Calculated properties

r2SCAN+rVV10 gives a film of Nb (100) on CdZnTe2 (100) [zincblende (110)], coincidence cell 3 a smallest cross-interface atomic separation of 2.71 Å and an interface dipole of -0.554 eV.
r2SCAN+rVV10 predicts that a film of V (110) on Cu2WS4 (001) has a smallest cross-interface atomic separation of 2.25 Å and an interface dipole of -0.317 eV.